1. amorphous In-Ga-Zn oxide (In:Ga:Zn = 2:1:2), Ga atom (neighbours O at 1.88, 1.91 and 1.94 Å; nearest metal In at 2.99 Å; 1.81 Å from the defect) with the most spin in its sphere at an O vacancy holding one H (charge 0; as H on metal; the missing O was bonded to 3 In and 1 Ga; nearest metals Ga at 1.8 Å, In at 2.4 Å, In at 2.5 Å, In at 2.6 Å and Ga at 3.4 Å): LAK on r2SCAN geometries (remark: not checked against measurements; a learned potential made the glass; it may ionize in a larger cell; the isotropic part lacks core polarization; this form is never the stable one in HSE06) isotropic hyperfine coupling a_iso of gallium-69 3882 MHz, ⁶⁹Ga hyperfine tensor eigenvalue closest to zero 3797 MHz, ⁶⁹Ga hyperfine principal value (intermediate in magnitude) 3798 MHz, principal ⁶⁹Ga HFCC (largest in magnitude) 4053 MHz
2. the gas-phase protolysis TaF5 + HCOOH → Ta(HCOO)F4 + HF: transition-state theory with Eckart tunneling on ωB97M-V//ωB97X-D3(BJ) (remark: this method missed its lab check on rates; overstated, as the saddle lies below the reactants) log10 of the per-collision reaction probability at 100 °C in the high-pressure limit -4.1, log10 of the per-collision reaction probability at 200 °C in the high-pressure limit -4.4, log10 of the per-collision reaction probability at 300 °C in the high-pressure limit -4.5, log10 of the per-collision reaction probability at 400 °C in the high-pressure limit -4.6
3. RuB2-type osmium diboride, r²SCAN meta-GGA geometry, axes labelled b, c, a from longest to shortest: r2SCAN with spin–orbit coupling + Boltzmann transport with a constant relaxation time (remark: the same calculation in r2SCAN missed its lab check on Hall coefficients for a constant mean free path; the mean Hall coefficient's sign depends on the scattering that is assumed) normal Hall coefficient at 295 K (low field along a, negative for n-type conduction) 1.51 ×10⁻¹⁰ m³/C, ordinary low-field Hall coefficient R_H for B ∥ b at 295 K (negative for electrons) 0.619 ×10⁻¹⁰ m³/C, ordinary weak-field Hall coefficient at 295 K with the field along the c axis (negative for electron-like carriers) 4.15 ×10⁻¹⁰ m³/C, directional mean of the ordinary Hall coefficient for ω_cτ ≪ 1 at 295 K (R_H < 0 for electrons) 2.09 ×10⁻¹⁰ m³/C
4. Re at the Σ11 (113)[1-10] symmetric tilt grain boundary in bcc Mo, area per solute atom of 0.99 nm²: DFT-PBEsol (remark: the same calculation in r2SCAN missed its lab check) lowest segregation energy, referenced to a substitutional site in bulk Mo (negative values favour segregation) -0.44 eV
5. Mo5Si3 (pentamolybdenum trisilicide) in No. 140, (101)-oriented surface, outer planes as cut: Mo/Si/Mo/MoSi at depths of 0.0/0.4/0.6/0.8 Å, axes: 9.7 × 9.7 × 4.9 Å: r2SCAN+rVV10//rev-vdW-DF2 (remark: not checked against measurements) surface energy σ 2.75 J m⁻²
6. the reaction Si3H8* → SiH3SiH2SiH2* + H* on Si-terminated C54-TiSi2(111) precovered with 10.3 Cl per nm², 1.36 nm² cell: rev-vdW-DF2 (remark: the layer has a lower arrangement that the search missed; the surface itself rearranges; counts from the reactant's rearranged layer; the top may be too high, as its layer is in a higher form than the reactant's; may include a further rebuilding of the surface) silicon-hydrogen distance in the activated complex (bond being broken) 1.75 Å, rigid-slab imaginary frequency at the first-order saddle point, given as a positive number 662 cm^-1, Q_ads^TS (Bader, net) -0.10 e, ZPE difference between transition state and initial state -0.08 eV
7. CCHCHCO adsorbate on Rh(211): optB88-vdW//rev-vdW-DF2 (remark: the same calculation in rev-vdW-DF2 missed its lab check) reaction energy to form it from the gases CH4, H2O and H2 4.07 eV
8. clean TiN(100), surface Ti atom (bonded to 5 N, and to N of the adsorbate; 0.1 Å below the adsorbate-free surface's top heavy atom) beside intact adsorbed NH3, surface concentration Γ = 0.86 nm⁻²: r2SCAN+rVV10 minimum Ti–N bond length 2.08 Å, longest Ti-N bond distance 2.13 Å, Ti–N bond length to the adsorbate 2.28 Å
9. amorphous Al2O3 on amorphous In3GaZn2O8, Al atom (bonded to 6 O at 1.82 to 2.16 Å; 4.1 Å into the amorphous Al2O3 from the interface) in a stack: r2SCAN ΔSCF on HSE06 geometries (remark: atoms' shifts narrowly missed their lab check; one small model of the interface; the frozen core made Al's shifts 12% off in test molecules) E_B − ⟨E_B⟩ for Al 2p (average taken inside the amorphous Al2O3) 0.02 eV
10. MoPt2-type Ni2V, (010) surface orientation, [100] transport direction, no grain boundaries, purely diffuse surface scattering: r2SCAN + a Boltzmann size-effect model (remark: not checked against measurements; its bulk resistivity comes from a calculation that missed its lab check) film resistivity ρ at t = 5 nm, T = 295 K 13.6 μΩ·cm, film resistivity ρ at t = 10 nm, T = 295 K 11.3 μΩ·cm, film resistivity ρ at t = 20 nm, T = 295 K 10.2 μΩ·cm
11. a free-standing (111) film of 5 cation layers cut from polar orthorhombic (Pca21) HfO2, polar axis c, with 4 HF taken up on each face per 45 Å² cell: r2SCAN+rVV10 (remark: not checked against measurements) mean bond length of F bound to 1 cation (at the polarization's positive face) 1.97 Å, mean Bader charge of F bound to 1 cation (at the polarization's positive face) -0.74 e, avg. F bond length (F CN = 2, positive polar face) 2.27 Å, mean Bader charge q_B of μ_2-F at the surface on the positive side of the polarization -0.78 e, avg. F bond length (F CN = 3, positive polar face) 2.27 Å, mean Bader charge q_B of μ_3-F at the surface on the positive side of the polarization -0.80 e
12. 4H-silicon carbide in No. 186, point defect Mo_Si, at the k site of Si, total magnetic moment 1 μ_B for q = +1 and 2 μ_B for q = 0: DD-r2SCAN (+1/0) CTL above the VBM 1.24 eV, (+1/0) CTL below the CBM 2.26 eV
13. free pair of neutral zirconium and lead atoms, spin treatment: unrestricted, state: lowest found: scalar-relativistic r2SCAN (remark: spin-contaminated, so the true ground state's may differ) N_α − N_β at R = 0.5 Å 2, N_α − N_β at R = 2.2 Å 0.00
14. gas-phase reaction Al(acac)3 + HF → AlF(acac)2 + Hacac, acac: acetylacetonato: ωB97M(2)//PBE0-D3(BJ) (remark: not checked against measurements; the barrier from the reactants' complex may be much higher) apparent enthalpy barrier of the single step at 298 K, relative to infinitely separated reactants 113.0 kJ/mol
15. W (tungsten) in No. 229, Ni_W at the 71° mixed 1/2⟨111⟩ dislocation, b = 1/2⟨111⟩, ξ ∥ ⟨111⟩, (110) glide plane, defect repeated periodically every 8.2 Å along the line: DFT-PBEsol nearest-neighbor distance of Ni in the bulk 2.71 Å, q_Löwdin(Ni), bulk 0.48 e
16. gaseous SbI3⁻, doublet, anion of: antimony triiodide: ωB97X-D3(BJ) ZPE 0.036 eV
17. amorphous SiO2 surface with OH at an areal density of 4.1 nm⁻², C atom (in C7H6O; bonded to 3 C) of reacted benzaldehyde (inserted into a surface Si-O bond), surface concentration Γ = 0.69 nm⁻²: r2SCAN+rVV10 (remark: one small patch, and a learned potential made the glass; the surface is metastable, as it has a lower form; other products may be lower) lower end of the C–C bond-length range 1.39 Å, d_max(C–C) 1.50 Å, perpendicular height above the outermost heavy atom of the adsorbate-free substrate 0.2 Å
18. a free-standing (111) film of 4 cation layers cut from polar orthorhombic (Pca21) Hf0.5Zr0.5O2, polar axis c, Hf and Zr in alternate planes, with 4 H2O taken up on each face and 1 × (H⁺ taken off on the positive face and H⁺ added on the negative face) per 45 Å² cell: one-shot HSE06 on r2SCAN+rVV10 orbitals and geometries (remark: not checked against measurements; some molecules are loosely bound and turn easily; sensitive to the arrangement of H; the k-mesh can miss a band edge) electron affinity χ of the positively poled surface, referenced to the bulk conduction band minimum 0.90 eV, bulk-based EA of the negatively polarized surface 0.29 eV
19. gas-phase electron-impact dissociative ionization Ge(NH2) + e⁻ → Ge⁺ + NH2 + 2e⁻: B2GP-PLYP-D3(BJ)//ωB97X-D3(BJ) (remark: not checked against measurements) thermochemical threshold E_th(0 K) 11.36 eV
20. amorphous Ta2O5 with 4.7 OH per nm², reaction Ru(tmm)(CO)3 → Ru(tmm)(CO)2* + CO (Ru(tmm)(CO)3 = tricarbonyl(trimethylenemethane)ruthenium) at a full inhibitor layer of acetylacetone (enol) (bound by Hacac + OH* → C5H7O2* + H2O; 3.1 per nm²), 1.27 nm² cell, gas at 10 Pa: transition-state theory on HSE06-D3(BJ)//r2SCAN+rVV10 (remark: not checked against measurements; an unconfirmed saddle; one patch of a glass that a learned potential made; the slab has a lower form; with estimated vibrations) lg(r_net / s⁻¹) per site, competing pathways excluded, T = 150 °C -17.1, lg(r_net / s⁻¹) per site, competing pathways excluded, T = 250 °C -14.0, lg(r_net / s⁻¹) per site, competing pathways excluded, T = 350 °C -11.9
21. clean Cu(111) vs. SiOCH modelled as methylated a-SiO2 with 2.8 Si-CH3/nm² and 1.4 OH/nm², initial uptake of bis(ethylcyclopentadienyl)ruthenium after the inhibitor butylphosphonic acid (100 Pa; a layer with a one-molecule gap in each cell wherever it stays, which leaves SiOCH with none), P_prec = 10 Pa: transition-state theory on r2SCAN+rVV10 (no better than guessing on published processes) (remark: this method missed its lab check on sticking probabilities; first steps on ideal surfaces, not a film's selectivity; one patch of a glass that a learned potential made; the slab may have a lower form; this approach missed its lab check on selectivity; uptake on Cu(111) is rough; uptake on SiOCH may be too high) log10 uptake rate on Cu(111) minus log10 uptake rate on SiOCH at 250 °C -5.5, log10 uptake rate on Cu(111) minus log10 uptake rate on SiOCH at 350 °C -5.3
22. gaseous Pt(EtCp)Me3: PBE0-D3(BJ) dipole moment 2.00 D, HOMO energy, E_HOMO -6.20 eV, calculated energy difference between the LUMO and the HOMO 5.95 eV, zero-point correction 660.1 kJ/mol, standard molar entropy at 298 K 502 J/(mol K), calculated harmonic wavenumber of the strongest IR absorption band 3039 cm^-1
23. clean Si(001)-2×1, strained by +3.0% in its plane, with its top layer of P, reaction 2 P (top layer) → P2(g) + a dimer vacancy (desorption of a group V dimer) at the two atoms of one dimer (bare P and bare P), 2.51 nm² cell: rev-vdW-DF2//r2SCAN+rVV10 (remark: not checked against measurements; for the first to leave a perfect terrace; no saddle was found) ΔE‡ 5.18 eV
24. AlB4Lu in No. 65, r2SCAN-relaxed structure, c < a < b: DFT-HSE06 resistivity–mean free path product for transport along a, constant-λ approximation 31.0 ×10⁻¹⁶ Ω m², ρ₀λ product along b (constant mean free path approximation) 42.1 ×10⁻¹⁶ Ω m², (ρ₀λ)_c, constant mean free path 12.6 ×10⁻¹⁶ Ω m², ρλ (constant λ, from direction-averaged σ) 22.2 ×10⁻¹⁶ Ω m²
25. N on O's site in amorphous In-Ga-Zn oxide (In:Ga:Zn = 5:1:3), charge -1, as a nitride ion, with N bonded to Ga at 1.85 Å, Zn at 1.89 Å, Zn at 2.05 Å, In at 2.16 Å: DFT-r2SCAN (remark: a learned potential made the glass) ω_max of the defect (harmonic, host fixed) 731 cm^-1, QTAIM charge of that N atom -1.58 e
26. interstitial H atom in the vicinity of the a-HfO2/a-InGa3Zn2O8 interface, distance to interface 1 = 1.1 Å, in a-InGa3Zn2O8, CN(O) = 1 at q = +1, CN(Zn) = 2 at q = -1, E_F - E_VBM(a-InGa3Zn2O8) = 0, μ referenced to H2 molecules: HISS (remark: one site in one model; not checked against measurements) E_f (q = +1) -4.25 eV, E_f (q = -1) 4.81 eV
27. 2×1-reconstructed Si(100) with both atoms of each dimer terminated by one H apiece, ethanol adsorbed, in-plane cell area 1.18 nm²: transition-state theory on HSE06-D3(BJ)//r2SCAN+rVV10 (remark: not checked against measurements) lg(k_des/s⁻¹), molecular desorption, T = 150 °C 12.7
28. β-Si3N4 in P63/m, As on Si's site, net spin 0 μB at charge -1 and 1 μB at charge -2: DFT-r2SCAN (remark: it has rearranged away from the named sites; one charge is never the lowest (negative U); such values missed their lab check) ΔE_rel at q = -1, initial geometry q = -2 1.65 eV, dimensionless Huang–Rhys coupling constant S for the defect relaxing in charge state -1 from its charge -2 geometry 33, effective phonon energy ħΩ in charge state -1, along the -1/-2 configuration coordinate 46 meV, ΔE_rel at q = -2, initial geometry q = -1 1.34 eV, dimensionless Huang–Rhys coupling constant S for the defect relaxing in charge state -2 from its charge -1 geometry 41, effective phonon energy ħΩ in charge state -2, along the -1/-2 configuration coordinate 29 meV
29. aniline on the clean Al(111) surface, coverage 0.91 × 10¹⁴ cm⁻², molecular state: r2SCAN+rVV10 minimum N-Al distance between adsorbate N and surface Al 2.20 Å, largest change in C–N bond distance upon adsorption 0.042 Å, largest change in N–H bond distance upon adsorption 0.010 Å
30. gas-phase electron-impact dissociative ionization TaF3(OH) + e⁻ → OH⁺ + TaF3 + 2e⁻: r2SCAN-D4//ωB97X-D3(BJ) (remark: not checked against measurements) thermochemical threshold E_th(0 K) 17.92 eV
31. CoCp(CO) adsorbed on Co/Si-terminated CoSi2(110): optB88-vdW//rev-vdW-DF2 (remark: the same calculation in rev-vdW-DF2 missed its lab check) formation energy relative to Co(s), CH4(g), H2O(g) and H2(g) 5.62 eV
32. Si42C10O64 model of amorphous silicon oxycarbide containing 9 at.% carbon and no hydrogen, one He atom, one amorphous cell, at its Si12C1O11 ring bottleneck, nearest atom 2.86 Å from the center in the gas-free matrix, minimum penetrant–matrix distance He–O 2.87 Å: r2SCAN on r2SCAN+rVV10 geometries (remark: not checked against measurements; the glass is a bond-switching model; the top is approximate, as no saddle converged) permeation barrier (highest point on the lowest-barrier path through the glass, relative to the free gas) 0.02 eV, activation energy for diffusion, from the most stable site to the top of the easiest path through the glass 0.01 eV